Computed values

Formula; Symmetry; Functional; Excess of the least direct gap over the band gap by DD-r2SCANH [eV]
CuPN2; I-42d; DD-r2SCANH with spin-orbit coupling; 0.28
Cs2Ba2SnTe; P2_1/m, #11; DD-r2SCANH with spin-orbit coupling; 0.00
Sr2CdWO6; P21/c; DD-r2SCANH with spin-orbit coupling; 0.05
NaCd(SCN)3; P6_3/m, #176; DD-r2SCANH with spin-orbit coupling; 0.09